Computed values

CaCdPb₂ (P4/mmm) was studied in DFT (PBEsol), where its volume equals 27.6 Å³/atom.
Within DFT (PBEsol), LiIr (P6̄m2) is found to have a resistivity at 300 K of 9.6 μΩ cm.